Within transition-state theory on r2SCAN+rVV10, the reaction N-H* + MoCp2H2 → N-MoH(C5H5)2* + H2 (MoCp2H2 = bis(cyclopentadienyl)dihydridomolybdenum) at a full inhibitor layer of acetylacetone (enol) (bound by Hacac + NH2* → C5H7O2* + NH3; 3.4 per nm²) on a-Si3N4 slab terminated by NH2 (4.3 nm⁻²) and NH (4.3 nm⁻²) (cell footprint 1.16 nm², gas pressure set to 10 Pa) (remark: not checked against measurements; from a constrained structure, not a true saddle; its edge-sharing tetrahedra may be unusually reactive; its electronic state is in doubt; one patch of a glass that a learned potential made; the final products' energy is unknown; the slab has a lower form; with estimated vibrations) is found to have a log₁₀ of the net reaction rate per surface site (s⁻¹) at 150 °C, side reactions ignored of -70.7, a log₁₀ of the net reaction rate per surface site (s⁻¹) at 250 °C, side reactions ignored of -57.5 and a log₁₀ of the net reaction rate per surface site (s⁻¹) at 350 °C, side reactions ignored of -48.5.
Within transition-state theory on rev-vdW-DF2//r2SCAN+rVV10, the reaction [C2F3O2]* + MoCl5 → Cl* + [C2F3O2]MoCl4 at a full inhibitor layer of CF3COOH (bound by CF3COOH + OH* → C2O2F3* + H2O; 3.4 per nm²), less one molecule per cell, on a-SiO2 (4.1 OH/nm²) (cell footprint 1.45 nm², gas pressure set to 10 Pa) (remark: not checked against measurements; one patch of a glass that a learned potential made; the slab has a lower form; with estimated vibrations) is found to have a log₁₀ of the net reaction rate per surface site (s⁻¹) at 250 °C, side reactions ignored of -13.6, a log₁₀ of the net reaction rate per surface site (s⁻¹) at 400 °C, side reactions ignored of -10.8 and a log₁₀ of the net reaction rate per surface site (s⁻¹) at 550 °C, side reactions ignored of -9.0.
Within transition-state theory on optB88-vdW//r2SCAN+rVV10, the reaction O-H* + MoCl5 → O-MoCl4* + HCl at a full inhibitor layer of acetic acid (bound by AcOH + OH* → C2H3O2* + H2O; 5.4 per nm²), less one molecule per cell, on a-Al2O3 (7.2 OH/nm²) (cell footprint 1.11 nm², gas pressure set to 10 Pa) (remark: not checked against measurements; a surface atom is drawn up, over an unknown barrier; from a constrained structure, not a true saddle; one patch of a glass that a learned potential made; the reference layer relaxed to a lower form; the slab has a lower form; the top may be a constrained point on the way into the layer; with estimated vibrations) is found to have a log₁₀ of the net reaction rate per surface site (s⁻¹) at 250 °C, side reactions ignored of -14.5, a log₁₀ of the net reaction rate per surface site (s⁻¹) at 400 °C, side reactions ignored of -11.8 and a log₁₀ of the net reaction rate per surface site (s⁻¹) at 550 °C, side reactions ignored of -10.1.
Within transition-state theory on rev-vdW-DF2//r2SCAN+rVV10, the reaction MoCl5 → MoCl4* + Cl* at a full inhibitor layer of HCOOH (bound by HCOOH → CHO2* + ½ H2; 7.2 per nm²) on bare molybdenum(110) (cell footprint 1.54 nm², gas pressure set to 10 Pa) (remark: not checked against measurements; each molecule is taken to wait as the bound ion; the adsorbed precursor is ionized, so this holds only at about one per cell; the inhibitors move aside, over an unknown barrier; the product can fall back, so it assumes a further step that takes 1 s; with estimated vibrations) is found to have a log₁₀ of the net reaction rate per surface site (s⁻¹) at 250 °C, side reactions ignored of -22.3, a log₁₀ of the net reaction rate per surface site (s⁻¹) at 400 °C, side reactions ignored of -20.4 and a log₁₀ of the net reaction rate per surface site (s⁻¹) at 550 °C, side reactions ignored of -19.3.
Within transition-state theory on optB88-vdW//r2SCAN+rVV10, the reaction Hf(NMe2)4 → Hf(NMe2)3* + NMe2* (Hf(NMe2)4 = tetrakis(dimethylamido)hafnium) at a full inhibitor layer of p-toluidine (bound by toluidine → C7H8N* + ½ H2; 2.0 per nm²) on bare tungsten(110) (cell footprint 1.48 nm², gas pressure set to 10 Pa) (remark: not checked against measurements; a by-product's leaving isn't counted; an unconfirmed saddle; other bonds change too; the inhibitors move aside, over an unknown barrier; with estimated vibrations) is found to have a log₁₀ of the net reaction rate per surface site (s⁻¹) at 150 °C, side reactions ignored of -20.2, a log₁₀ of the net reaction rate per surface site (s⁻¹) at 250 °C, side reactions ignored of -17.7 and a log₁₀ of the net reaction rate per surface site (s⁻¹) at 350 °C, side reactions ignored of -15.9.
Within transition-state theory on r2SCAN+rVV10, the reaction Hf(OtBu)4 → Hf(OtBu)3* + OtBu* (Hf(OtBu)4 = tetrakis(tert-butoxo)hafnium) at a full inhibitor layer of bis(dimethylamino)dimethylsilane (bound by SiMe2(NMe2)2 → SiC6H17N2* + ½ H2; 1.9 per nm²), less one molecule per cell, on bare ruthenium(0001) (cell footprint 1.57 nm², gas pressure set to 10 Pa) (remark: not checked against measurements; a product has no bond to the surface, and might desorb; the product can fall back, so it assumes a further step that takes 1 s; with estimated vibrations) is found to have a log₁₀ of the net reaction rate per surface site (s⁻¹) at 150 °C, side reactions ignored of -24.9, a log₁₀ of the net reaction rate per surface site (s⁻¹) at 250 °C, side reactions ignored of -23.5 and a log₁₀ of the net reaction rate per surface site (s⁻¹) at 350 °C, side reactions ignored of -22.5.
Within transition-state theory on optB88-vdW//r2SCAN+rVV10, the reaction O-H* + HfCp2Cl2 → O-Hf(C5H5)Cl2* + CpH (HfCp2Cl2 = dichlorobis(cyclopentadienyl)hafnium) on amorphous MoO3 with 4.1 OH/nm² (model of the native oxide on Mo) (cell footprint 1.46 nm², gas pressure set to 10 Pa) (remark: r2SCAN+rVV10 missed its lab check on sticking probabilities; an upper limit; from a constrained structure, not a true saddle; includes a surface proton's move; one patch of a glass that a learned potential made; with estimated vibrations) is found to have a log₁₀ of the net reaction rate per surface site (s⁻¹) at 150 °C, side reactions ignored of -0.3, a log₁₀ of the net reaction rate per surface site (s⁻¹) at 250 °C, side reactions ignored of -0.6, a log₁₀ of the net reaction rate per surface site (s⁻¹) at 350 °C, side reactions ignored of -0.7 and a log₁₀ of the net reaction rate per surface site (s⁻¹) at 450 °C, side reactions ignored of -0.8.
Within transition-state theory on rev-vdW-DF2//r2SCAN+rVV10, the reaction Ru(EtCp)2 → C14H17Ru* + H* (by C-H scission; Ru(EtCp)2 = bis(ethylcyclopentadienyl)ruthenium) on amorphous WO3 with 4.1 × 10¹⁴ OH/cm² (model of W native oxide) (cell footprint 1.46 nm², gas pressure set to 10 Pa) (remark: this method missed its lab check on sticking probabilities; a by-product's leaving isn't counted; a higher saddle may lie on the way; an unconfirmed saddle; an upper limit; one patch of a glass that a learned potential made; the product can fall back, so it assumes a further step that takes 1 s; with estimated vibrations) is found to have a log₁₀ of the net reaction rate per surface site (s⁻¹) at 150 °C, side reactions ignored of -18.8, a log₁₀ of the net reaction rate per surface site (s⁻¹) at 250 °C, side reactions ignored of -17.9, a log₁₀ of the net reaction rate per surface site (s⁻¹) at 350 °C, side reactions ignored of -17.3 and a log₁₀ of the net reaction rate per surface site (s⁻¹) at 450 °C, side reactions ignored of -16.9.
Within transition-state theory on rev-vdW-DF2//r2SCAN+rVV10, the reaction HfCl4 → HfCl3* + Cl* at a full inhibitor layer of trimethoxy(propyl)silane (bound by Si(nPr)(OMe)3 + H* → SiC5H13O2* + CH4O; 2.5 per nm²) on amorphous HfO2 with 6.7 OH per nm² (1.19 nm² cell, gas at 10 Pa) (remark: not checked against measurements; from a constrained structure, not a true saddle; in the adsorbed product the ligand only bridges to the surface; one patch of a glass that a learned potential made; the product can fall back, so it assumes a further step that takes 1 s; the top may be a constrained point on the way into the layer; with estimated vibrations) is found to have a log₁₀ of the net reaction rate per surface site (s⁻¹) at 150 °C, side reactions ignored of -2.8, a log₁₀ of the net reaction rate per surface site (s⁻¹) at 250 °C, side reactions ignored of -4.8 and a log₁₀ of the net reaction rate per surface site (s⁻¹) at 350 °C, side reactions ignored of -6.2.
Within transition-state theory on r2SCAN+rVV10, the reaction [C4H9S]* + Ru(C6H6)(chd) → [C4H9S]Ru(C6H6)* + chd (Ru(C6H6)(chd) = (benzene)(1,3-cyclohexadiene)ruthenium) at a full inhibitor layer of butanethiol (bound by BuSH → C4H9S* + ½ H2; 5.6 per nm²), less one molecule per cell, on bare TiN(100) (1.78 nm² cell, gas at 10 Pa) (remark: not checked against measurements; a higher saddle may lie on the way; from a constrained structure, not a true saddle; the reference layer relaxed to a lower form; with estimated vibrations) is found to have a log₁₀ of the net reaction rate per surface site (s⁻¹) at 150 °C, side reactions ignored of -42.4, a log₁₀ of the net reaction rate per surface site (s⁻¹) at 250 °C, side reactions ignored of -34.5 and a log₁₀ of the net reaction rate per surface site (s⁻¹) at 350 °C, side reactions ignored of -29.1.
The reaction [C2H3O2]* + Ru(tmm)(CO)3 → [C2H3O2]Ru(tmm)(CO)2* + CO (Ru(tmm)(CO)3 = tricarbonyl(trimethylenemethane)ruthenium) at a full inhibitor layer of acetic acid (bound by AcOH + OH* → C2H3O2* + H2O; 4.1 per nm²) on a-TiO2 (4.1 OH/nm²) (cell footprint 1.46 nm², gas pressure set to 10 Pa) was studied in transition-state theory on rev-vdW-DF2//r2SCAN+rVV10 (remark: not checked against measurements; an unconfirmed saddle; one patch of a glass that a learned potential made; with estimated vibrations), where its log₁₀ of the net reaction rate per surface site (s⁻¹) at 150 °C, side reactions ignored equals -16.0, its log₁₀ of the net reaction rate per surface site (s⁻¹) at 250 °C, side reactions ignored equals -13.1 and its log₁₀ of the net reaction rate per surface site (s⁻¹) at 350 °C, side reactions ignored equals -11.1.
The reaction [C2H3O2]* + Ru(tmm)(CO)3 → [C2H3O2]Ru(tmm)(CO)2* + CO (Ru(tmm)(CO)3 = tricarbonyl(trimethylenemethane)ruthenium) at a full inhibitor layer of acetic acid (bound by AcOH + OH* → C2H3O2* + H2O; 4.5 per nm²), less one molecule per cell, on hydroxylated (-111) surface of monoclinic ZrO2, with 4.5 bridging OH groups per nm² (cell footprint 1.33 nm², gas pressure set to 10 Pa) was studied in transition-state theory on HSE06-D3(BJ)//r2SCAN+rVV10 (remark: not checked against measurements; an unconfirmed saddle; with estimated vibrations), where its log₁₀ of the net reaction rate per surface site (s⁻¹) at 150 °C, side reactions ignored equals -14.5, its log₁₀ of the net reaction rate per surface site (s⁻¹) at 250 °C, side reactions ignored equals -11.8 and its log₁₀ of the net reaction rate per surface site (s⁻¹) at 350 °C, side reactions ignored equals -10.0.
Within transition-state theory on r2SCAN+rVV10, the reaction Hf(MeCp)2Me(OMe) → Hf(MeCp)2(OMe)* + Me* (Hf(MeCp)2Me(OMe) = methoxo(methyl)bis(methylcyclopentadienyl)hafnium) at a full inhibitor layer of butylphosphonic acid (bound by BuPO3H2 → PC4H10O3* + ½ H2; 5.4 per nm²) on bare Cu(111) (1.48 nm² cell, gas at 10 Pa) (remark: not checked against measurements; a product has no bond to the surface, and might desorb; a surface atom is drawn up, over an unknown barrier; from a constrained structure, not a true saddle; the inhibitors move aside, over an unknown barrier; the product can fall back, so it assumes a further step that takes 1 s; the top may be a constrained point on the way into the layer; with estimated vibrations) is found to have a log₁₀ of the net reaction rate per surface site (s⁻¹) at 150 °C, side reactions ignored of -43.7, a log₁₀ of the net reaction rate per surface site (s⁻¹) at 250 °C, side reactions ignored of -38.3 and a log₁₀ of the net reaction rate per surface site (s⁻¹) at 350 °C, side reactions ignored of -34.6.
The reaction O-H* + Mo(NtBu)2(NMe2)2 → O-Mo(NtBu)(NHtBu)(NMe2)2* (Mo(NtBu)2(NMe2)2 = bis(tert-butylimido)bis(dimethylamido)molybdenum) on Cu2O(100) slab with 5.6 bridge-bonded OH per nm² (native Cu oxide model) (cell footprint 1.43 nm², gas pressure set to 10 Pa) was studied in transition-state theory on optB88-vdW//r2SCAN+rVV10 (remark: r2SCAN+rVV10 missed its lab check on sticking probabilities; a higher saddle may lie on the way; an unconfirmed saddle; from a constrained structure, not a true saddle; the product can fall back, so it assumes a further step that takes 1 s; with estimated vibrations), where its log₁₀ of the net reaction rate per surface site (s⁻¹) at 150 °C, side reactions ignored equals 0.0, its log₁₀ of the net reaction rate per surface site (s⁻¹) at 250 °C, side reactions ignored equals -3.6, its log₁₀ of the net reaction rate per surface site (s⁻¹) at 350 °C, side reactions ignored equals -6.1 and its log₁₀ of the net reaction rate per surface site (s⁻¹) at 450 °C, side reactions ignored equals -8.0.
The reaction Ru(EtCp)* + H2 → RuH* + EtCpH on a-Ta2O5 (4.7 OH/nm²) after the reaction O-H* + Ru(EtCp)2 → O-Ru(EtCp)* + EtCpH (cell footprint 1.27 nm², gas pressure set to 10 Pa) was studied in transition-state theory on rev-vdW-DF2//r2SCAN+rVV10 (remark: not checked against measurements; a lower path may exist; a structure isn't fully relaxed; one patch of a glass that a learned potential made; other bonds change too; the adsorbed molecule has a nearly broken bond; the product can fall back, so it assumes a further step that takes 1 s; the saddle covers only part of the step; the slab has a lower form; with estimated vibrations), where its log₁₀ of the net reaction rate per surface site (s⁻¹) at 150 °C, side reactions ignored equals -15.6, its log₁₀ of the net reaction rate per surface site (s⁻¹) at 250 °C, side reactions ignored equals -14.9, its log₁₀ of the net reaction rate per surface site (s⁻¹) at 350 °C, side reactions ignored equals -14.4 and its log₁₀ of the net reaction rate per surface site (s⁻¹) at 450 °C, side reactions ignored equals -14.0.